First-principles data

| formula | space group | functional | formation energy [eV atom⁻¹] |
|---|---|---|---|
| Co1 Cr4 Te8 | P-3m1 | DFT (r2SCAN) | -0.35 |
| Au3 Pd1 Sr2 Zn4 | P-4m2 | DFT (r2SCAN) | -0.56 |
| BaLa2Ir | R3m | DFT (r2SCAN) | -0.50 |
| C14H14N2O4Zn | P-1 | r²SCAN+rVV10 | -0.31 |
| Au12 Cu3 In1 | P4/mmm | DFT (r2SCAN) | -0.04 |
| Ga2 S1 Se1 Te1 | Cc | r²SCAN+rVV10 | -0.58 |
| Bi4 Sn3 | P-43m | r²SCAN+rVV10 | 0.07 |
| Fr2 Po4 Rb1 Ta1 | I-42m | r²SCAN+rVV10 | -0.68 |